DFT results

| Formula | Case | Functional | Remark | Result |
|---|---|---|---|---|
| HF-dosed α-quartz SiO2(0001) (9.7 geminal silanols nm⁻², 5.6 HF nm⁻²) | one impact of a neutral 50 eV Ar atom, along the surface normal, aiming point 0.1 Å from the uppermost Si atom, trajectory missing O 3.1 Å above the top by 0.63 Å and H 2.6 Å above the top by 0.63 Å, 0 K slab | r2SCAN molecular dynamics | one trajectory, not a mean | Ar projectile depth at deepest penetration (from the topmost host atom, positive downward) -0.73 Å; closest-approach distance r_min of the projectile to any fluorine atom 1.93 Å; closest-approach distance r_min of the projectile to any hydrogen atom 1.53 Å; closest-approach distance r_min of the projectile to any oxygen atom 1.48 Å; closest-approach distance r_min of the projectile to any silicon atom 3.13 Å |
| hydroxylated monoclinic HfO2(-111), with 2.3 terminal OH and 2.3 bridging OH per nm², after adding 6.1 HF per nm² | one impact of a neutral 25 eV Ar atom, incident along the normal, aimed at a point 0.1 Å from the highest Hf atom, on a line that passes 1.56 Å from H 0.9 Å above the top and 1.62 Å from H 0.8 Å above the top, slab at 0 K | r2SCAN molecular dynamics | one trajectory, not a mean | Ar projectile depth at deepest penetration (from the topmost host atom, positive downward) -0.07 Å; closest-approach distance r_min of the projectile to any fluorine atom 1.59 Å; closest-approach distance r_min of the projectile to any hydrogen atom 1.80 Å; closest-approach distance r_min of the projectile to any hafnium atom 2.88 Å; closest-approach distance r_min of the projectile to any oxygen atom 2.54 Å |
| dimerized Si0.5Ge0.5(100) (2×1) with one Cl adsorbed on every dimer atom | one impact of a neutral 50 eV Ar atom, incident at 75° from the normal, on a line that passes 1.96 Å from Cl 2.0 Å above the top and 1.78 Å from Cl 1.9 Å above the top, slab at 0 K | r2SCAN molecular dynamics | one trajectory, not a mean | Ar projectile depth at deepest penetration (from the topmost host atom, positive downward) -3.65 Å; closest-approach distance r_min of the projectile to any chlorine atom 2.08 Å; maximum Si recoil energy in the slab 0.37 eV; maximum Ge recoil energy in the slab 0.85 eV; maximum Cl recoil energy in the slab 0.83 eV |
| rearranged form of bare β-Si3N4(0001) | one impact of a neutral 50 eV Ar atom, incident along the normal, on a line that passes 0.67 Å from N 0.5 Å below the top and 1.64 Å from Si 0.9 Å below the top, slab at 0 K | r2SCAN molecular dynamics | one trajectory, not a mean | Ar projectile depth at deepest penetration (from the topmost host atom, positive downward) 2.19 Å; closest-approach distance r_min of the projectile to any nitrogen atom 1.45 Å; closest-approach distance r_min of the projectile to any silicon atom 1.95 Å; maximum Si recoil energy in the slab 4.02 eV; maximum N recoil energy in the slab 6.00 eV |
| free monolayer of h-BN | one impact of a neutral 35 eV Ar atom, incident along the normal, aimed at a point 0.1 Å from the middle of the widest gap between the top atoms, on a line that passes 1.35 Å from N at the top and 1.38 Å from B at the top, slab at 0 K | r2SCAN molecular dynamics | one trajectory, not a mean | Ar projectile depth at deepest penetration (from the topmost host atom, positive downward) -0.28 Å; closest-approach distance r_min of the projectile to any boron atom 1.72 Å; closest-approach distance r_min of the projectile to any nitrogen atom 1.85 Å; maximum B recoil energy in the slab 2.21 eV; maximum N recoil energy in the slab 4.27 eV |
| bare Cu(100) | one impact of a neutral 25 eV Ar atom, incident along the normal, on a line that passes 0.95 Å from Cu at the top and 1.75 Å from Cu at the top, slab at 0 K | RPBE molecular dynamics | not checked against measurements; one trajectory, not a mean | Ar projectile depth at deepest penetration (from the topmost host atom, positive downward) -0.49 Å; peak slab-atom recoil energy 9.23 eV |
| Si(111) bearing one H on each top Si atom, 7.8 per nm² of these then exchanged for Cl | one impact of a neutral 25 eV Ar atom, normal incidence, impact parameter 1.72 Å to Cl (2.1 Å above the top) and 1.72 Å to Si (at the top), slab at 0 K | PBEsol molecular dynamics | not checked against measurements; one trajectory, not a mean | Ar projectile depth at deepest penetration (from the topmost host atom, positive downward) 2.45 Å; peak slab-atom recoil energy 3.93 eV |
| rearranged form of amorphous Al2O3 with F | one impact of a neutral 25 eV Ar atom, incident along the normal, aimed at a point 0.1 Å from the middle of the widest gap between the top atoms, on a line that passes 0.39 Å from Al 1.4 Å below the top and 1.55 Å from O 0.9 Å below the top, slab at 0 K | r2SCAN molecular dynamics | one trajectory, not a mean; a learned potential made the glass | Ar projectile depth at deepest penetration (from the topmost host atom, positive downward) 0.20 Å; closest-approach distance r_min of the projectile to any aluminum atom 1.52 Å; closest-approach distance r_min of the projectile to any fluorine atom 2.32 Å; closest-approach distance r_min of the projectile to any oxygen atom 1.97 Å; maximum Al recoil energy in the slab 8.08 eV; maximum O recoil energy in the slab 8.08 eV |